Calculated properties

[HSE06] Ni5AgCu4In2 (space group Cm, No. 8): heat of formation = 0.05 eV/atom
[optB88-vdW] LiTaOsSn (space group F-43m, No. 216): directional harmonic mean hole mass ⟨1/m_h*⟩⁻¹ = 0.503 mₑ, modulus of rigidity (Hill average) = 77.45 GPa, Young's modulus (Voigt–Reuss–Hill average) = 202.6 GPa, C11 = 243.3 GPa, C12 = 142.2 GPa
[HSE06] KRb5Cu2Br4 (space group C2/m, No. 12): heat of formation = -1.12 eV/atom
[r²SCAN] MnPt9Au2 (space group P4/mmm, No. 123), biaxial ε_∥ = +1.5%, (100) plane: magnetization M = 0.45 μ_B/atom